Calculated properties

fluorite-type samarium dihydride (311) surface, 8.2 Å thick film
functional: GGA-PBEsol
work function: 2.5 eV

AgSe₅Sn₄ (110) surface (I4/m, No. 87), 13.0 Å thick film
functional: HSE
work function: 4.7 eV